First-principles data

We ran DFT-HSE06 on F on the S site in tolovkite (IrSbS) (site fraction 1/8) and found that its calculated HOMO-LUMO gap is 0.000 eV. When the (010) facet of monoclinic Fe₃CoNi₆ intermetallic [P2₁/m] (d_slab = 4.0 Å) is calculated with r²SCAN+rVV10, the net magnetization is 1.53 μ_B/atom. When a neutral vacancy on the N sublattice (site 3 of 6) in trigonal scandium indium gallium nitride (ScIn₃Ga₂N₆) [P3m1] (supercell of 36 atoms) is calculated with r²SCAN+D3(BJ)-ATM (remark: doubtful: the moment doesn't fit the electron count, so bands are partly filled on this k-mesh), the net spin magnetic moment per cell is 0.875 μB and the largest single-site spin moment (m_max) is 0.075 μB. We ran DFT-PBEsol on triclinic Hf1 Li4 Na4 O8 Sn1 [P-1] (remark: doubtful: it relaxed to a cell whose proportions differ from the given one's by over 8%) and found that its strong-absorption edge at α = 10 × 10⁴ cm⁻¹ is 3.967 eV, its 589 nm reflectivity is 10.07 %, its RI at 589 nm is 1.930, its k (589 nm) is 0.000, its RI at 193 nm is 2.141 and its k (193 nm) is 0.797. We ran DFT-PBEsol on K substituting for Cs in CsSnTe2S [P-1] (12.5% K) and found that its calculated largest energy gap near the Fermi level is 0.544 eV and its calculated HOMO-LUMO gap is 0.544 eV. When InGa5Te4S2 [Cm] is calculated with rVV10, the hole eff. mass (directional harmonic avg.) is 0.639 m_0. We ran r²SCAN+D3(BJ)-ATM on wolframite InTaO4 [P2/c] and found that its calculated largest energy gap near the Fermi level is 4.286 eV and its calculated HOMO-LUMO gap is 4.286 eV. We ran DFT-PBEsol on a neutral vacancy on the Mo sublattice in trigonal tantalum tungsten molybdenum nitride (Ta₂W₃MoN₆) [P3m1] (relative to the pure elements, supercell of 48 atoms) and found that its E_form is 1.11 eV. We ran r²SCAN+D3(BJ)-ATM on NiAs-type AlAs [P63/mmc] and found that its electronic DOS in a window of about ±0.4 eV centered on the Fermi energy is 0.176 states/eV per atom. When the (11-20) facet of rhombohedral sodium samarium bromide (Na₃SmBr₆) [R-3] (d_slab = 3.7 Å) is calculated with DFT-HSE06, the calculated bandgap is 2.51 eV. When a neutral vacancy on the As sublattice (site 2 of 2) in monoclinic Al1 As1 In3 P3 [Cm] (relative to the pure elements, supercell of 32 atoms) is calculated with r²SCAN+rVV10, the E_form is 3.38 eV. When Mn substituting for Ru in LaYRu4 [F-43m] (1 in 16) is calculated with DFT-r2SCAN, the electronic DOS in a window of about ±0.4 eV centered on the Fermi energy is 1.099 states/eV per atom, the near-E_F spin polarization is -4.42 % and the largest single-site spin moment (m_max) is 3.816 μB.